Simulation summary

1T-NiTe2 (P-3m1), -0.75% biaxial strain in the (10-10) plane by r2SCAN+rVV10 → average DOS within approximately ±0.2 eV of the Fermi level 0.495 states/eV per atom, mean Fermi speed 6.287 10⁵ m/s